With detailed balance with unit sticking on optB88-vdW//rev-vdW-DF2, we obtain for SiF₃CH₃ adspecies on the Si termination of NbSi₂(101̄2) (remark: the same calculation in rev-vdW-DF2 missed its lab check on binding energies) a log10 of the desorption rate constant in s⁻¹ (200 °C) of 11.7, a log10 of the desorption rate constant in s⁻¹ (300 °C) of 12.2 and a log10 of the desorption rate constant in s⁻¹ (400 °C) of 12.6.
Calculations on cymene adsorbed on Ru(10-11) (cymene: p-cymene) with detailed balance with unit sticking on optB88-vdW//rev-vdW-DF2 (remark: the same calculation in rev-vdW-DF2 missed its lab check on binding energies) yield a log10 of the desorption rate constant in s⁻¹ (200 °C) of -10.9, a log10 of the desorption rate constant in s⁻¹ (300 °C) of -5.6 and a log10 of the desorption rate constant in s⁻¹ (400 °C) of -1.9.
With detailed balance with unit sticking on rev-vdW-DF2, we obtain for SiH(CH3)3 adsorbed on Co(0001) (remark: this method missed its lab check on binding energies; some starts fell apart, so it may be short-lived) a log10 of the desorption rate constant in s⁻¹ (200 °C) of 11.3, a log10 of the desorption rate constant in s⁻¹ (300 °C) of 11.8 and a log10 of the desorption rate constant in s⁻¹ (400 °C) of 12.2.
Calculations on HiPr-amd adsorbed on Co/Si-terminated CoSi(100) (HiPr-amd: N,N'-diisopropylacetamidine) with detailed balance with unit sticking on optB88-vdW//rev-vdW-DF2 (remark: the same calculation in rev-vdW-DF2 missed its lab check on binding energies) yield a log10 of the desorption rate constant in s⁻¹ (200 °C) of -0.3, a log10 of the desorption rate constant in s⁻¹ (300 °C) of 3.3 and a log10 of the desorption rate constant in s⁻¹ (400 °C) of 5.8.
Calculations on atomic I adsorbed on Si-terminated hexagonal MoSi2(10-11) with detailed balance with unit sticking on RPBE//rev-vdW-DF2 (remark: the same calculation in rev-vdW-DF2 missed its lab check on binding energies; the surface itself rearranges) yield a log10 of the desorption rate constant in s⁻¹ (200 °C) of -7.1, a log10 of the desorption rate constant in s⁻¹ (300 °C) of -3.4 and a log10 of the desorption rate constant in s⁻¹ (400 °C) of -0.8.
With detailed balance with unit sticking on r²SCAN+rVV10//rev-vdW-DF2, we obtain for Ru/Si-terminated CsCl-structured RuSi(110) with adsorbed cyclo[C(CH₂CH₃)(SiH₃)CHCHCHCH] (remark: the same calculation in rev-vdW-DF2 missed its lab check on binding energies) a log10 of the desorption rate constant in s⁻¹ (200 °C) of -9.0, a log10 of the desorption rate constant in s⁻¹ (300 °C) of -3.9 and a log10 of the desorption rate constant in s⁻¹ (400 °C) of -0.4.
With detailed balance with unit sticking on optB88-vdW//rev-vdW-DF2, we obtain for SiH3N(C(CH3)(NCH(CH3)2))(CH(CH3)2) adsorbed on Si-terminated NiSi2(111) (remark: the same calculation in rev-vdW-DF2 missed its lab check on binding energies) a log10 of the desorption rate constant in s⁻¹ (200 °C) of 9.8, a log10 of the desorption rate constant in s⁻¹ (300 °C) of 11.2 and a log10 of the desorption rate constant in s⁻¹ (400 °C) of 12.2.
With detailed balance with unit sticking on rev-vdW-DF2, we obtain for I2 adspecies on the Al termination of Al₃Ta(110) (remark: this method missed its lab check on binding energies; some starts fell apart, so it may be short-lived) a log10 of the desorption rate constant in s⁻¹ (200 °C) of 0.5, a log10 of the desorption rate constant in s⁻¹ (300 °C) of 3.0 and a log10 of the desorption rate constant in s⁻¹ (400 °C) of 4.8.
With detailed balance with unit sticking on optB88-vdW//rev-vdW-DF2, we obtain for Al(C₂H₅)F₂ adspecies on the Al termination of Al₃Ti(110) (remark: the same calculation in rev-vdW-DF2 missed its lab check on binding energies) a log10 of the desorption rate constant in s⁻¹ (200 °C) of -2.2, a log10 of the desorption rate constant in s⁻¹ (300 °C) of 1.2 and a log10 of the desorption rate constant in s⁻¹ (400 °C) of 3.7.
Calculations on Si-terminated IrSi(011) slab (axes b < a < c) carrying adsorbed CH₃ with detailed balance with unit sticking on rev-vdW-DF2 (remark: this method missed its lab check on binding energies) yield a log10 of the desorption rate constant in s⁻¹ (200 °C) of -11.3, a log10 of the desorption rate constant in s⁻¹ (300 °C) of -6.6 and a log10 of the desorption rate constant in s⁻¹ (400 °C) of -3.3.
Calculations on SiHCl₃ adspecies on the Si termination of TaSi₂(101̄2) with detailed balance with unit sticking on optB88-vdW//rev-vdW-DF2 (remark: the same calculation in rev-vdW-DF2 missed its lab check on binding energies; some starts fell apart, so it may be short-lived) yield a log10 of the desorption rate constant in s⁻¹ (200 °C) of 11.1, a log10 of the desorption rate constant in s⁻¹ (300 °C) of 11.8 and a log10 of the desorption rate constant in s⁻¹ (400 °C) of 12.3.
Calculations on CH2CCO adsorbed on Rh(111) with detailed balance with unit sticking on optB88-vdW//rev-vdW-DF2 (remark: the same calculation in rev-vdW-DF2 missed its lab check on binding energies) yield a log10 of the desorption rate constant in s⁻¹ (200 °C) of -13.4, a log10 of the desorption rate constant in s⁻¹ (300 °C) of -7.9 and a log10 of the desorption rate constant in s⁻¹ (400 °C) of -4.1.
With detailed balance with unit sticking on rev-vdW-DF2, we obtain for CH₃C(O)NCH₂ adsorbed on the Ni(111) surface (remark: this method missed its lab check on binding energies) a log10 of the desorption rate constant in s⁻¹ (200 °C) of -3.6, a log10 of the desorption rate constant in s⁻¹ (300 °C) of 0.3 and a log10 of the desorption rate constant in s⁻¹ (400 °C) of 3.0.
Calculations on CH₃NH₂* on the N-terminated ε-TaN(101̄1) surface with detailed balance with unit sticking on rev-vdW-DF2 (remark: this method missed its lab check on binding energies) yield a log10 of the desorption rate constant in s⁻¹ (200 °C) of -2.6, a log10 of the desorption rate constant in s⁻¹ (300 °C) of 0.7 and a log10 of the desorption rate constant in s⁻¹ (400 °C) of 3.0.
With detailed balance with unit sticking on r²SCAN+rVV10//rev-vdW-DF2, we obtain for CH₃CH(CH₃)OH* on Si-terminated C54-TiSi₂(111) (remark: the same calculation in rev-vdW-DF2 missed its lab check on binding energies) a log10 of the desorption rate constant in s⁻¹ (200 °C) of 10.8, a log10 of the desorption rate constant in s⁻¹ (300 °C) of 11.7 and a log10 of the desorption rate constant in s⁻¹ (400 °C) of 12.3.
Calculations on Ir(CH₂CHCH₂)(CO)₃ adsorbed on the Ir(211) surface with detailed balance with unit sticking on optB88-vdW//rev-vdW-DF2 (remark: the same calculation in rev-vdW-DF2 missed its lab check on binding energies; some starts fell apart, so it may be short-lived) yield a log10 of the desorption rate constant in s⁻¹ (200 °C) of -20.8, a log10 of the desorption rate constant in s⁻¹ (300 °C) of -13.7 and a log10 of the desorption rate constant in s⁻¹ (400 °C) of -8.7.
With detailed balance with unit sticking on RPBE//rev-vdW-DF2, we obtain for Mo(CO)₆ adsorbed on the Mo(321) surface (remark: the same calculation in rev-vdW-DF2 missed its lab check on binding energies; some starts fell apart, so it may be short-lived) a log10 of the desorption rate constant in s⁻¹ (200 °C) of -6.5, a log10 of the desorption rate constant in s⁻¹ (300 °C) of -1.9 and a log10 of the desorption rate constant in s⁻¹ (400 °C) of 1.3.
Calculations on NO adsorbed on W(110) with detailed balance with unit sticking on RPBE//rev-vdW-DF2 (remark: the same calculation in rev-vdW-DF2 missed its lab check on binding energies; some starts fell apart, so it may be short-lived) yield a log10 of the desorption rate constant in s⁻¹ (200 °C) of -14.5, a log10 of the desorption rate constant in s⁻¹ (300 °C) of -9.1 and a log10 of the desorption rate constant in s⁻¹ (400 °C) of -5.2.
With detailed balance with unit sticking on r²SCAN+rVV10//rev-vdW-DF2, we obtain for HCl/CoSi₂(110) with mixed Co/Si termination (remark: the same calculation in rev-vdW-DF2 missed its lab check on binding energies) a log10 of the desorption rate constant in s⁻¹ (200 °C) of 10.9, a log10 of the desorption rate constant in s⁻¹ (300 °C) of 11.4 and a log10 of the desorption rate constant in s⁻¹ (400 °C) of 11.7.
Calculations on Al(CH₃CH(CH₂)CH₃)2Cp adsorbed on the Al/Ir-terminated IrAl(110) surface with detailed balance with unit sticking on rev-vdW-DF2 (remark: this method missed its lab check on binding energies) yield a log10 of the desorption rate constant in s⁻¹ (200 °C) of -13.3, a log10 of the desorption rate constant in s⁻¹ (300 °C) of -7.2 and a log10 of the desorption rate constant in s⁻¹ (400 °C) of -3.0.
With detailed balance with unit sticking on r²SCAN+rVV10//rev-vdW-DF2, we obtain for CH₃CH₂CH₃/NiAl(110) with mixed Al/Ni termination (remark: the same calculation in rev-vdW-DF2 missed its lab check on binding energies) a log10 of the desorption rate constant in s⁻¹ (200 °C) of 12.2, a log10 of the desorption rate constant in s⁻¹ (300 °C) of 12.6 and a log10 of the desorption rate constant in s⁻¹ (400 °C) of 12.8.
Calculations on Cu(111) slab with adsorbed atomic Cl with detailed balance with unit sticking on rev-vdW-DF2 (remark: this method missed its lab check on binding energies) yield a log10 of the desorption rate constant in s⁻¹ (200 °C) of -21.4, a log10 of the desorption rate constant in s⁻¹ (300 °C) of -15.2 and a log10 of the desorption rate constant in s⁻¹ (400 °C) of -10.9.
With detailed balance with unit sticking on rev-vdW-DF2, we obtain for CH₃NC(CH₃)NCH₂/NiSi(111) with mixed Ni/Si termination (remark: this method missed its lab check on binding energies) a log10 of the desorption rate constant in s⁻¹ (200 °C) of -13.8, a log10 of the desorption rate constant in s⁻¹ (300 °C) of -8.0 and a log10 of the desorption rate constant in s⁻¹ (400 °C) of -3.9.
With detailed balance with unit sticking on optB88-vdW//rev-vdW-DF2, we obtain for cyclo[C(CH3)CH2CH2CH2CH] adsorbed on Sc/Si-terminated ScSi(010) (axes c < a < b) (remark: the same calculation in rev-vdW-DF2 missed its lab check on binding energies; the program warned about an electronic state) a log10 of the desorption rate constant in s⁻¹ (200 °C) of 7.2, a log10 of the desorption rate constant in s⁻¹ (300 °C) of 8.8 and a log10 of the desorption rate constant in s⁻¹ (400 °C) of 10.0.
With detailed balance with unit sticking on optB88-vdW//rev-vdW-DF2, we obtain for AlCpI2 adsorbed on Al-terminated γ-TiAl(110) (remark: the same calculation in rev-vdW-DF2 missed its lab check on binding energies; some starts fell apart, so it may be short-lived) a log10 of the desorption rate constant in s⁻¹ (200 °C) of -2.7, a log10 of the desorption rate constant in s⁻¹ (300 °C) of 0.8 and a log10 of the desorption rate constant in s⁻¹ (400 °C) of 3.2.
With detailed balance with unit sticking on optB88-vdW//rev-vdW-DF2, we obtain for Al(N(CH3)2)2I adsorbed on Al-terminated θ-CuAl2(001) (remark: the same calculation in rev-vdW-DF2 missed its lab check on binding energies) a log10 of the desorption rate constant in s⁻¹ (200 °C) of -10.2, a log10 of the desorption rate constant in s⁻¹ (300 °C) of -4.9 and a log10 of the desorption rate constant in s⁻¹ (400 °C) of -1.2.
With detailed balance with unit sticking on rev-vdW-DF2, we obtain for RhAl(110) slab with Al/Rh termination carrying adsorbed Al(N(CH₃)₂)Cl₂ (remark: this method missed its lab check on binding energies) a log10 of the desorption rate constant in s⁻¹ (200 °C) of -6.2, a log10 of the desorption rate constant in s⁻¹ (300 °C) of -2.0 and a log10 of the desorption rate constant in s⁻¹ (400 °C) of 0.9.
Calculations on CH₂NH adspecies on the Al termination of RuAl(100) with detailed balance with unit sticking on rev-vdW-DF2 (remark: this method missed its lab check on binding energies) yield a log10 of the desorption rate constant in s⁻¹ (200 °C) of -0.4, a log10 of the desorption rate constant in s⁻¹ (300 °C) of 2.7 and a log10 of the desorption rate constant in s⁻¹ (400 °C) of 4.9.
Calculations on SiH₄(ads) on Si-terminated WSi₂(112), tetragonal phase with detailed balance with unit sticking on r²SCAN+rVV10//rev-vdW-DF2 (remark: the same calculation in rev-vdW-DF2 missed its lab check on binding energies) yield a log10 of the desorption rate constant in s⁻¹ (200 °C) of 11.5, a log10 of the desorption rate constant in s⁻¹ (300 °C) of 11.7 and a log10 of the desorption rate constant in s⁻¹ (400 °C) of 11.8.
Calculations on CH2NH adsorbed on Si-terminated Mo3Si(110) with detailed balance with unit sticking on RPBE//rev-vdW-DF2 (remark: the same calculation in rev-vdW-DF2 missed its lab check on binding energies) yield a log10 of the desorption rate constant in s⁻¹ (200 °C) of 8.8, a log10 of the desorption rate constant in s⁻¹ (300 °C) of 10.3 and a log10 of the desorption rate constant in s⁻¹ (400 °C) of 11.4.
With detailed balance with unit sticking on rev-vdW-DF2, we obtain for Al(Me-amd)I2 on Al₃Sc(111), mixed Al/Sc termination (Me-amd: N,N'-dimethylacetamidinate) (remark: this method missed its lab check on binding energies; an adsorbate has partly split; some starts fell apart, so it may be short-lived) a log10 of the desorption rate constant in s⁻¹ (200 °C) of -1.9, a log10 of the desorption rate constant in s⁻¹ (300 °C) of 1.8 and a log10 of the desorption rate constant in s⁻¹ (400 °C) of 4.4.
With detailed balance with unit sticking on optB88-vdW//rev-vdW-DF2, we obtain for Hacac adsorbed on Al/Co-terminated CoAl(110) (Hacac: acetylacetone (enol)) (remark: the same calculation in rev-vdW-DF2 missed its lab check on binding energies) a log10 of the desorption rate constant in s⁻¹ (200 °C) of 4.3, a log10 of the desorption rate constant in s⁻¹ (300 °C) of 7.0 and a log10 of the desorption rate constant in s⁻¹ (400 °C) of 8.8.